Ba2Ca7 in No. 162, (10-11) slab, film 10.1 angstroms in thickness by SevenNet-l3i5 (machine-learned potential) -> E_surf 0.22 J m⁻²
CMo2N3Nb2 in No. 10, (110) slab, film 7.6 angstroms in thickness by PBEsol -> E_surf 2.57 J m⁻²
Au2CuSr in No. 166, (11-20) slab, film 11.1 angstroms in thickness by HSE06 (remark: doubtful: it includes the strain energy of another functional's geometry) -> E_surf 0.76 J m⁻²
Ca3Ga2Pt4 in No. 12, (010) slab, film 8.5 angstroms in thickness by r2SCAN -> E_surf 1.15 J m⁻²
IrInO4 in P21/c, (001) surface, 10.5 Å film by r2SCAN+SOC (remark: doubtful: it includes the strain energy of another functional's geometry) -> E_surf 1.50 J m⁻²
NiScSn in No. 189, (10-10) slab, film 6.2 angstroms in thickness by r2SCAN+rVV10 -> E_surf 1.79 J m⁻²
S2TeZn3 in No. 44, (010) slab, film 11.9 angstroms in thickness by HSEsol (remark: doubtful: it includes the strain energy of another functional's geometry) -> E_surf 0.53 J m⁻²
Al2Ca3Si2 in No. 71, (010) slab, film 11.1 angstroms in thickness by r2SCAN -> E_surf 1.01 J m⁻²
Zr3VIn2C2 in P3m1, (11-20) surface, 6.5 Å film by PBEsol -> E_surf 2.08 J m⁻²
D03 Ta3W in No. 225, (110) slab, film 6.9 angstroms in thickness by r2SCAN -> E_surf 2.82 J m⁻²
Co2O7V2 in No. 12, (010) slab, film 12.7 angstroms in thickness by r2SCAN -> E_surf 0.64 J m⁻²
Cd3MgS3Se in No. 156, (11-20) slab, film 10.4 angstroms in thickness by PBEsol -> E_surf 0.40 J m⁻²
N5Nb4 in No. 87, (110) slab, film 4.8 angstroms in thickness by LDA (remark: doubtful: it includes the strain energy of another functional's geometry) -> E_surf 2.71 J m⁻²
Nb2Ni in I4/mcm, (100) surface, 9.2 Å film by HSEsol (remark: doubtful: it includes the strain energy of another functional's geometry) -> E_surf 2.81 J m⁻²
Heusler AlPd2Sc, (110) slab, film 8.9 angstroms in thickness by r2SCAN -> E_surf 1.35 J m⁻²
Pb4SnS5 in C2/m, (010) surface, 8.3 Å film by LDA (remark: doubtful: it includes the strain energy of another functional's geometry) -> E_surf 0.43 J m⁻²